Simulation summary

We ran RPBE on tantalum (Ta) (space group Im3̄m, cubic) (under [111] uniaxial tensile stress) (remark: past the first instability in r2SCAN) and found that its true tensile stress (at 22.5% tensile strain) is 21.9 GPa, its true tensile stress (at 25% tensile strain) is 23.5 GPa, its true tensile stress (at 27.5% tensile strain) is 24.8 GPa, its true tensile stress (at 30% tensile strain) is 26.0 GPa, its true tensile stress (at 32.5% tensile strain) is 26.6 GPa and its true tensile stress (at 35% tensile strain) is 26.9 GPa.
When an In atom (neighbours O at 2.10, 2.12, 2.14, 2.16, 2.20 and 2.48 Å; nearest metal Ga at 2.93 Å; 4.51 Å from the defect) at an O vacancy (charge +1; the missing O was bonded to 1 Ga and 3 Zn; nearest metals Zn at 1.4 Å, Ga at 1.6 Å, Ga at 3.2 Å, Zn at 3.2 Å and Ga at 3.6 Å) in amorphous In-Ga-Zn oxide (In:Ga:Zn = 1:3:2) is calculated with HSE06 on r2SCAN geometries (remark: a learned potential made the glass; this form is never the stable one in HSE06), the net s spin on the atom (in its PAW sphere) is 0.001 electrons, the net p spin on the atom (in its PAW sphere) is 0.000 electrons and the net d spin on the atom (in its PAW sphere) is 0.000 electrons.
We ran r2SCAN+rVV10 on one Kr atom in amorphous phosphosilicate with a 1:8 phosphorus-to-silicon atom ratio (represented by Si₃₂P₄O₇₄) (site of lowest insertion energy in one supercell, nearest atom of the unperturbed glass 3.08 Å from its center, tightest contact Kr–O 3.18 Å) (remark: not checked against measurements; the glass is a bond-switching model) and found that its solution energy (from the free gas, negative if bound) is -0.26 eV and its zero-point correction to the solution energy is 0.01 eV.
We ran B3LYP-D4/C-PCM on the first transition state encountered when HF and H₃O⁺ jointly cleave the Y-O bond of YCl₂(H₂O)-OY(OH)₂(H₂O) (a cluster representing Y₂O₃) in aqueous solution (3 further explicit waters, etchant at 1 mol/L, its parts already together, a path on which the metal first binds the new group; at this point: Y-F forms) and found that its Y-O distance (bond to the leaving group) is 2.249 Å, its magnitude of the imaginary frequency is 93 cm-1, its Y-F distance (forming bond) is 3.045 Å and its angle between the forming bond and the bond to the leaving group is 76 degrees.
When a Ga atom (bonded to 4 O; 2.69 Å from the defect) at an O vacancy holding two H (charge +2; as one H on metal and a hydroxyl; the missing O was bonded to 2 In and 2 Zn; nearest metals In at 2.0 Å, Zn at 2.2 Å, In at 2.4 Å, Zn at 2.7 Å and Zn at 3.1 Å) in In-Ga-Zn oxide (amorphous, 3:1:1 metal atomic ratio) is calculated with HSE06 on r2SCAN geometries (remark: such values missed their lab check; a learned potential made the glass), the quadrupole coupling C_Q of ⁷¹Ga is 18.8 MHz.
We ran LAK on r2SCAN geometries on an O atom (bonded to 3 In at 2.03 to 2.07 Å) in amorphous In-Zn mixed oxide with a molar In-to-Zn ratio of 5:1 (pristine structure from quench run 2) (remark: such values missed their lab check; a learned potential made the glass) and found that its quadrupole coupling C_Q of ¹⁷O is 4.97 MHz.
When the reaction cyclo[C(CH(CH3)2)CHCHC(CH3)(O)CHCH]* → cymene* + O* on Ru(10-15) (cymene: p-cymene) is calculated with rev-vdW-DF2 (remark: this method missed its lab check), the activation barrier from the adsorbed reactant is 0.20 eV.
We ran r²SCAN on an O vacancy with added H near the interface of amorphous Al2O3 on amorphous InGa3Zn2O8 (0.7 Å into the amorphous Al2O3 from interface 1) (remark: one site in one model; the passivant doesn't stay bonded at the defect; this method missed its lab check) and found that its O-H bond length (charge state +3) is 1.008 Å, its harmonic O-H stretch wavenumber (charge state +3) is 2822 cm-1, its anharmonic O-H stretch wavenumber (charge state +3) is 2343 cm-1, its harmonic O-D stretch wavenumber (charge state +3) is 2054 cm-1 and its anharmonic O-D stretch wavenumber (charge state +3) is 1807 cm-1.
When a substitutional carbon impurity at the oxygen site in α-quartz silica (space group P3₂21, trigonal) (charge -1, spin 1/2, about C1 symmetry, nucleus: O with 2 Si at 1.59 to 1.64 Å, 2.81 Å from the atom with the most spin) is calculated with r2SCAN on HSE06 geometries (remark: in a test radical the isotropic part was over 25% off the all-electron value), the isotropic ¹⁷O hyperfine coupling a is -6.03 MHz and the axial ¹⁷O hyperfine coupling b (A∥ = a + 2b) is -1.34 MHz.
We ran r2SCAN+rVV10 on substitutional zirconium on the chlorine sublattice of an unsupported β-ZrNCl monolayer (remark: depends on the cell's size; a carrier spreads over the cell; such values missed their lab check) and found that its transition level above valence band (+2/+1) is 1.24 eV, its transition level below conduction band (+2/+1) is 0.95 eV and its transition level relative to the vacuum level (+2/+1) is -5.70 eV.
When gaseous nBuNH2 (name: butylamine) is calculated with B2GP-PLYP-D3(BJ)//ωB97X-D3(BJ), the vertical ionization energy is 9.25 eV and the adiabatic ionization energy is 8.56 eV.
When Pca2₁ ZrO₂ with 3.12% Ca on cation sites, compensated by vacancies on 1.56% of O sites ((001)-oriented film at 0% epitaxial strain, biaxial, one Zr₃₁CaO₆₃ special quasirandom structure, uniform switching through the t-phase) is calculated with r2SCAN+rVV10 (remark: not checked against measurements), the switching barrier is 32.8 meV per formula unit, the energy of the reversed state relative to the start, with the dopants left in place is 14.2 meV per formula unit and the spontaneous polarization (half the charge switched along c) is 48.6 μC/cm².